DFT results

thermal ALD of Ru on Ru(0001) from Ru(EtCp)2, then NH3, doses: 10 Pa for 2 s then 100 Pa for 10 s, with 5 s purges by a mean-field microkinetic model on optB88-vdW//rev-vdW-DF2 (worse than guessing on published processes) (remark: this model missed its lab check; the model has no sink for the precursor's carbon, so any that stays limits growth; no growth of Ru, with solid C favoured; that may be false, as this functional puts deposition too far uphill) → net Ru GPC at 100 °C 0.00 atoms/nm², net Ru GPC at 200 °C 0.00 atoms/nm², net Ru GPC at 300 °C 0.00 atoms/nm²
thermal ALD of RuSi on Ru/Si-terminated CsCl-type RuSi(110) from Ru(Me-amd)2(CO)2, then SiCl4, then H2, doses: 10 Pa for 2 s then 100 Pa for 10 s then 100 Pa for 10 s, with 5 s purges, Me-amd: N,N'-dimethylacetamidinate by a mean-field microkinetic model on RPBE//rev-vdW-DF2 (worse than guessing on published processes) (remark: this model missed its lab check; growth from the precursor alone may be false; the model has no sink for the precursor's carbon, so any that stays limits growth; saturation is unsure, as dense layers rebuild the surface; no growth of RuSi; that may be false, as this functional puts deposition too far uphill) → net Ru GPC at 400 °C 0.00 atoms/nm², net Si GPC at 400 °C 0.00 atoms/nm²